At the r2SCAN+rVV10 level, a free-standing (-111) slab of monoclinic (P21/c) ZrO2 with 6 cation layers (bare, doped with 2 Al for Zr and 1 O vacancy per 44 Å² cell, dopants in the outermost cation layer) (remark: this method missed its lab check; the doped film is only metastable with the dopants in the middle) shows a segregation energy from the film's middle (negative if favorable) of -0.672 eV per Al.

At the LDA on r2SCAN+rVV10 geometries level, a free-standing (001) film of 6 cation layers cut from polar orthorhombic (Pca21) HfO2 (polar axis c, 1×2 cell, with 2 × (OH⁻ added on the positive face and H⁺ added on the negative face), doped with 1 Al for Hf and 1 interstitial H per 52 Å² cell, dopants in the outermost cation layer at the polarization's negative face) (remark: the same calculation in r2SCAN+rVV10 missed its lab check) shows a segregation energy from the film's middle (negative if favorable) of -1.476 eV per Al.